Calculated properties

Cu₃NbS₃Se (R3m, #160), substitutional phosphorus on the selenium site, 1 in 4 / DFT (r2SCAN) / cell length a 7.859 Å / c-axis length 9.443 Å / mean dopant-site bond length (CN = 4) 2.332 Å / relative change in mean atomic volume -0.288 %
In₂Ti₂O₇ (C2/m, #12), substitutional hydrogen on the oxygen site (2-fold site), 1 in 21 / DFT (r2SCAN) / cell length a 6.442 Å / b-axis length 9.127 Å / c-axis length 5.242 Å / mean dopant-site bond length (CN = 2) 1.820 Å / relative change in mean atomic volume 0.213 %
Co₆Al₅Ge (Cmmm, #65) / hybrid DFT (HSE06) (remark: doubtful: it includes the strain energy of another functional's geometry) / formation energy from the elements -0.42 eV/atom
Hf₂Ni₁₂P₇ (P-6, #174), substitutional tantalum on the hafnium site (15-fold site), 1 in 4 / DFT (r2SCAN) / average DOS within approximately ±0.4 eV of the Fermi level 0.430 states/eV per atom
La₂GaSi₃ (Fmmm, #69), substitutional potassium on the lanthanum site (next to 4 Ga and 8 Si), 12.5% K / SG4 / average DOS within approximately ±0.4 eV of the Fermi level 0.515 states/eV per atom
Ti₂NbRu₆Al₃ (P-3m1, #164) / DFT (r2SCAN) / cell length a 4.304 Å / c-axis length 10.54 Å
Sc₂Zr₃Zn₂ (R3m, #160), neutral missing zinc atom (next to 4 Sc, 3 Zn and 4 Zr), 28-atom cell / DFT (r2SCAN) / average DOS within approximately ±0.4 eV of the Fermi level 0.741 states/eV per atom
chalcopyrite CuAlS2 (I-42d) / PET-OMat-S (machine-learned potential) / formation energy from the elements -0.82 eV/atom
Ru2Cu7Al3 (P3m1) / PET-MAD-S 1.6 (machine-learned potential) / formation energy from the elements -0.16 eV/atom
BaMgIn₃ (I-4m2, #119), (100)-oriented surface, 4.8 Å film / DFT (r2SCAN) / nearest-neighbor distance averaged over all atoms 3.035 Å / vertical distance between the film's topmost and bottommost nuclei 3.254 Å / separation of the closest pair of atoms 2.889 Å
Si₂CGe (C2, #5) / DFT (r2SCAN) / separation of the closest pair of atoms 1.928 Å
CaSc₂Zn₉ (C2/m, #12), (100)-oriented surface, 4.3 Å film / hybrid DFT (HSE06) (remark: doubtful: it includes the strain energy of another functional's geometry) / γ_surf 1.19 J/m2
Y₃Se₂S₂ (C2/m, #12), (001)-oriented surface, 6.8 Å film / BEEF-vdW / vacuum work function 4.01 eV
LiSrBi (P4/nmm, #129), (100)-oriented surface, 4.8 Å film / DFT (PBEsol) / nearest-neighbor distance averaged over all atoms 2.908 Å / vertical distance between the film's topmost and bottommost nuclei 2.266 Å / separation of the closest pair of atoms 2.782 Å
CuNiP (F-43m, #216), substitutional gold on the nickel site, 1 in 8 / DFT (r2SCAN) / ΔE_sub 1.53 eV
Gd₂AgZn (P4/mmm, #123), (110)-oriented surface, 7.6 Å film / HISS / vacuum work function 3.42 eV
La6Mn2InGaS14 (P3) / DFT (LDA) (remark: not the ground state) / maximum spin magnetic moment on a single atom 4.548 Bohr magnetons
NaLiZnSe2 (C2/m), (010) surface, 8.1 Å film / AM05 / electron affinity (EA) 2.67 eV
WCoNi₂ (I4/mmm, #139), (100)-oriented surface, 3.5 Å film / DFT (r2SCAN) (remark: doubtful: the cells may be in different spin or electronic states, so their differences needn't come from the stated change) / vacuum work function 4.84 eV
FeRhPdZn (F-43m, #216), (110)-oriented surface, 4.2 Å film / DFT (PBEsol) / total magnetic moment per atom 1.02 μB/atom
La₆Ag₅Al (Cmmm, #65), (100)-oriented surface, 7.9 Å film / DFT (PBEsol) / vacuum work function 3.10 eV
ordered HfS₀.₇₅SeTe₀.₂₅ (P3m1, #156), substitutional zirconium on the hafnium site (site 2 of 4), 25% Zr / optB88-vdW / average DOS within approximately ±0.4 eV of the Fermi level 0.211 states/eV per atom
Y₂ZrAs₃ (I4/mmm, #139), (110)-oriented surface, 11.2 Å film / HISS / computed E_g 0.00 eV
SrMgPdZn (R3m) / hybrid DFT (HSE06) / average DOS within approximately ±0.4 eV of the Fermi level 0.420 states/eV per atom
TiRuRhZn (P4mm, #99), neutral missing titanium atom, 32-atom cell / DFT (r2SCAN) / average outward breathing displacement of the defect's nearest neighbours -0.035 Å / maximum host-atom displacement Δr_max 0.085 Å
Cu₂CdGeSTe₃ (Cm, #8), (010)-oriented surface, 12.7 Å film / DFT (PBEsol) / VBM depth below vacuum 4.95 eV
CaSn₂Se₃ (C2/m, #12), (010)-oriented surface, 19.0 Å film / HISS / electron affinity (EA) 4.37 eV
Sr₂NiPt₅Ga₈ (Imma, #74), far pair / DFT (r2SCAN) / shortest Ni–Ni distance 4.964 Å
SrMg6Ge2 (P4/mmm), As substituting for Ge, 1 in 8 / MS-B86bl / average DOS within approximately ±0.4 eV of the Fermi level 0.332 states/eV per atom
Ga2BN2P (Imm2), (100) surface, 9.6 Å film / PBEsol+D3(BJ) (remark: doubtful: it includes the strain energy of another functional's geometry) / γ_surf 1.76 J/m2
Pd3Ag (Cmmm), neutral Ag-on-Pd antisite (next to 2 Ag and 10 Pd), 32-atom cell, Ag-rich / PET-MAD-S 1.6 (machine-learned potential) / E_form -0.05 eV
zinc gallium sulfide (ZnGa₂S₄) (P-42m, #111), substitutional arsenic on the sulfur site, 1 in 16 / r²SCAN+rVV10 / ΔE_sub 2.17 eV